DFT results

At the rev-vdW-DF2 level, the reaction AlH3(N(CH3)3)* → AlH3* + N(CH3)3* on Al-terminated RuAl(100) precovered with 2.5 Me-amd per nm² (1.61 nm² cell, Me-amd: N,N'-dimethylacetamidinate) (remark: this method missed its lab check on clean surfaces' barriers; any barrier to entering the layer is left out; only an estimate, as no saddle converged) shows an energy of the activated complex relative to the reactant in the gas phase of -1.16 eV. According to ωB97M-V//r2SCAN+rVV10, the reaction Mn* + SiCl4(g) → [1 Si in Mn's place, with 2 Cl adsorbed]* + MnCl2(g) at a top Mn atom (originally bonded to 5 O) on adsorbate-free MnO(100) (1.35 nm² slab cell) (remark: not checked against measurements) has a reaction energy for the conversion step of -1.56 eV. At the LC-ωPBE-D3(BJ)/SMD//B3LYP-D4 level, the aqueous reaction NH2OH + H16Si10 (SMILES [SiH2]1[SiH]2[SiH2][SiH]3[SiH2][SiH]1[SiH2][SiH]([SiH2]2)[SiH2]3) → H19NOSi10 (SMILES NO[SiH2][SiH]1[SiH2][SiH]2[SiH2][SiH2][SiH2][SiH]([SiH2]1)[SiH2]2) (un-ionized molecules at 1 M in pure water, without explicit solvation) (remark: checked against only a few measurements) shows a Gibbs free energy of reaction at 25 °C of -4.9 kJ mol⁻¹. According to DFT (r2SCAN), a Ga atom (bonded to 4 O; 2.88 Å from the defect) at interstitial H (charge -1; as H on metal; nearest metals Ga at 1.6 Å, In at 1.9 Å, Ga at 2.9 Å, Ga at 3.3 Å and In at 3.6 Å) in non-crystalline In-Ga oxide of metal composition In:Ga = 1:2 (remark: not checked against measurements; a learned potential made the glass; usually not the lowest form at this charge; without the cell's charged background, about 0.2 eV higher per unit of positive charge; with the core hole its sign may differ) has an initial-state Ga 1s core-level binding energy shift relative to the Ga average in the defect-free film of -0.21 eV and an initial-state Ga 1s core-level binding energy shift relative to the same atom in the defect-free structure of 0.06 eV.